DFT results

- TaLaMg$_{2}$O$_{6}$ (R3, #146): MACE-MPA-0 (machine-learned potential) elastic constant C44 51.48 GPa, Poisson's ratio (Hill average) 0.289, longitudinal speed of sound in a polycrystal 5.607 km/s, transverse speed of sound in a polycrystal 3.055 km/s, elastic Debye temperature 437.1 K